First-principles data

Calculations on Sc(ClO4)2(OH)·H2O (P2_1/c) with r2SCAN+rVV10 yield an electron effective mass of 25.00 mₑ.
With r2SCAN+rVV10, we obtain for Tl3NpPu2Te6 (C2/m) an electron effective mass of 13.00 mₑ.
With r2SCAN, we obtain for Na2Si2S5 (Cmcm) an electron effective mass of 1.20 mₑ.
With r2SCAN+U, we obtain for Fe3P6O20 (C222_1) an electron effective mass of 21.00 mₑ.
With r2SCAN, we obtain for B6P (R-3m) an electron effective mass of 0.37 mₑ.
With r2SCAN+rVV10, we obtain for Sn2P2Se6 (P21/c) an electron effective mass of 0.58 mₑ.
With r2SCAN+rVV10, we obtain for C16H20N2O2 (P1) an electron effective mass of 10.00 mₑ.
With r2SCAN+rVV10, we obtain for C9H11Cl3N6Pt (P21/m) an electron effective mass of 40.00 mₑ.
With r2SCAN+rVV10, we obtain for 3R-NbS2 (R3m) an electron effective mass of 2.40 mₑ.
Calculations on Na3ScTi2Se6 (C2/m) with r2SCAN yield an electron effective mass of 1.10 mₑ.
With r2SCAN+U, we obtain for Li2Mn2OF6 (P-1) an electron effective mass of 36.00 mₑ.
With r2SCAN+rVV10, we obtain for Sr2GaAlTe5 (Cmc2_1) an electron effective mass of 0.32 mₑ.
With r2SCAN, we obtain for RbSrPO4 (Pnma) an electron effective mass of 0.46 mₑ.
Calculations on RbVO2(SO4)·3H2O (P2_1) with r2SCAN yield an electron effective mass of 5.80 mₑ.
Calculations on β-Cr2P2O7 with r2SCAN+U yield an electron effective mass of 2.60 mₑ.
With r2SCAN, we obtain for La(SH)3 (P6_3/m) an electron effective mass of 1.20 mₑ.
Calculations on KAlS4 (P-1) with r2SCAN+rVV10 yield an electron effective mass of 1.80 mₑ.
Calculations on Sr4Rh2ZrO9 (P321) with r2SCAN yield an electron effective mass of 8.20 mₑ.
With r2SCAN+rVV10, we obtain for BiSbS3 (Pnma) an electron effective mass of 0.37 mₑ.
Calculations on KTl3In2I6 (C2/m) with r2SCAN+rVV10 yield an electron effective mass of 0.37 mₑ.
Calculations on C13H8Br3CuN2O (Pc) with r2SCAN+rVV10 yield an electron effective mass of 4.80 mₑ.
Calculations on Cs2PtF6 (P-3m1) with r2SCAN yield an electron effective mass of 6.80 mₑ.
Calculations on RbNa3Ag2Bi2 (Pm) with r2SCAN+rVV10 yield an electron effective mass of 0.19 mₑ.
With r2SCAN, we obtain for CaLaAgF6 (P3) an electron effective mass of 0.75 mₑ.
With r2SCAN+rVV10, we obtain for C5H9FN2O3 (P2_12_12_1) an electron effective mass of 2.50 mₑ.
With r2SCAN+rVV10, we obtain for C4H7AsO2S2 (Fdd2) an electron effective mass of 2.30 mₑ.
Calculations on C2H2ClN3 (Pca21) with r2SCAN+rVV10 yield an electron effective mass of 1.80 mₑ.
With r2SCAN+rVV10, we obtain for Na4TlCl5 (Immm) an electron effective mass of 0.98 mₑ.
Calculations on KTl(HF2)2 (I422) with r2SCAN yield an electron effective mass of 0.98 mₑ.
Calculations on NiNpMoO6 (P-31c) with r2SCAN+U yield an electron effective mass of 3.30 mₑ.
With r2SCAN, we obtain for SrHf(PO4)2 (C2/c) an electron effective mass of 3.40 mₑ.
Calculations on C7H15ClN2O (P2_1) with r2SCAN+rVV10 yield an electron effective mass of 3.60 mₑ.